{"compound": "Zr2CCl2", "space_group": "P-3m1", "method": "r²SCAN+D4", "V/N [Å^3/atom]": 18.6}